First-principles data

compound & symmetry & case & theory & mean-field Curie temperature by linear response [K] \\
\hline
Ni11Fe4S16 & P-3m1 & transition: Curie & r²SCAN linear response & 863 \\
cubic LiMnNiSi & F-43m, No. 216 & transition: Curie & r²SCAN linear response, mean field & 1664 \\